Calculations on Ge on Si's site near the interface of SiO2 on Si(001) (model 3) (a-SiO$_{2}$ side, 1.6 Å from interface 2, site with 4 O nearest neighbors) with TASK (remark: one site in one model; shallow levels aren't counted) yield a stable charge state throughout the Si band gap of 0.00 e. With HISS, we obtain for a Si dangling bond (backed by two Si and one O) with added O near the interface of HfO2/SiO2 on Si(001) (0.5 Å from the bottom SiO$_{2}$/Si(001) interface (interface 4), on the Si side) (remark: one site in one model; shallow levels aren't counted; a lower structure may be missing; the passivant also bonds to other atoms; includes a wider rearrangement of the stack) a stable charge state throughout the Si band gap of -1 e. Calculations on interstitial O near the interface of Si2N2O on Si(001) (1.8 Å into the Si from interface 2, bonded to 2 Si at charge 0, bonded to 2 Si at charge -2) with HISS (remark: one site in one model; shallow levels aren't counted) yield a stable charge state throughout the Si band gap of 0.00 e. With r²SCAN, we obtain for a dangling bond on twofold Si-coordinated N with F added near the Si$_{3}$N$_{4}$/Si(001) interface (0.4 Å deep in a-Si$_{3}$N$_{4}$, measured from interface 1) (remark: one site in one model; shallow levels aren't counted; a lower structure may be missing; its depth differs with its charge) a stable charge state throughout the Si band gap of 0.00 e. Calculations on an O vacancy near the interface of Hf0.5Zr0.5O2/SiO2 on Si(001) (2.1 Å into the amorphous SiO2 from interface 2, the first interface of SiO2 with Hf0.5Zr0.5O2, at a site bonded to 2 Si) with HSE06 (remark: one site in one model; shallow levels aren't counted) yield a stable charge state throughout the Si band gap of 0.00 e. With TASK, we obtain for substitutional P on the Si site with added H near the Al$_{2}$O$_{3}$/Si(001) interface (3.2 Å beneath the top (001) surface of Si in contact with Al$_{2}$O$_{3}$, interface 1) (remark: one site in one model; shallow levels aren't counted; the passivant doesn't stay bonded at the defect) a stable charge state throughout the Si band gap of 0.00 e.